DFT results

hexagonal LiCuS (lithium copper sulfide) [P6₃/mmc], +3% equibiaxial strain in (0001), other strain components zero; DFT-HSE06; calculated minimum vertical band gap: 1.489 eV